Calculated properties

r2SCAN predicts that nitrogen replacing oxygen next to a hydrogen interstitial in rhombohedral LaAlO$_{3}$ (most favourable atomic arrangement for each defect charge) (remark: rough, as the host's stress is far from linear; not checked against measurements) has a V$_{rel}$ (q = 0) of 5.2 Å3, a formation energy sensitivity to equibiaxial tensile strain in the (001) plane for the defect with charge 0, ∂E$_{form}$/∂ε of -98 meV/%, a strain derivative of the defect formation energy for uniaxial stress along [100] (tensile strain positive), charge state 0, minimum over defect orientations of -67 meV/% and a strain derivative of the defect formation energy for uniaxial stress along [100] (tensile strain positive), charge state 0, maximum over defect orientations of 38 meV/%.
HSE06 predicts that lead replacing zinc in ZnO (most favourable atomic arrangement for each defect charge) (remark: not checked against measurements) has a relaxation volume (charge state +2, electron reservoir at the VBM) of 15.2 Å3, a defect relaxation volume in charge state +2 at E$_{F}$ = E$_{CBM}$ of 20.4 Å3, a ∂E^f/∂ε$_{biax}$, (001) plane, tensile ε > 0, q = +2, E$_{F}$ = VBM of -200 meV/% and a strain coefficient of the formation energy for uniaxial stress along [100], tension positive, charge state q = +2, E$_{F}$ = VBM of -56 meV/%.
r2SCAN predicts that As on Si's site next to Mg on Si's site in 4H-SiC in P63mc (in its lowest form at each charge) (remark: not checked against measurements) has a relaxation volume (charge state +1, electron reservoir at the VBM) of 9.4 Å3, a defect relaxation volume in charge state +1 at E$_{F}$ = E$_{CBM}$ of 9.8 Å3, a ∂E^f/∂ε$_{biax}$, (001) plane, tensile ε > 0, q = +1, E$_{F}$ = VBM of -235 meV/%, a rate of change of the formation energy with uniaxial-stress tensile strain along [100], q = +1, Fermi energy at the valence band edge, lowest value over orientations of -95 meV/% and an upper limit over orientations of the formation energy vs. tensile strain slope, uniaxial stress along [100], charge +1, Fermi energy at the valence band edge of -93 meV/%.
DD-r²SCAN predicts that indium replacing hafnium next to tantalum replacing hafnium in monoclinic HfO$_{2}$ in P2$_{1}$/c (most favourable atomic arrangement for each defect charge) (remark: not checked against measurements) has a V$_{rel}$ (q = 0) of -1.1 Å3, a formation energy sensitivity to equibiaxial tensile strain in the (001) plane for the defect with charge 0, ∂E$_{form}$/∂ε of 38 meV/% and a dE_f/dε (uniaxial stress ∥ [100], tensile ε > 0, q = 0) of 9 meV/%.